Simulation summary

compound	space group	functional	bulk modulus B_0 [GPa]	lab value
rock-salt GaN	Fm-3m	PBE	208	bulk modulus = 208 GPa (NaCl type, high-pressure phase, equation-of-state fit, high-pressure X-ray diffraction)
Ti6C5N	P-3m1	SevenNet-0 (machine-learned potential)	275	-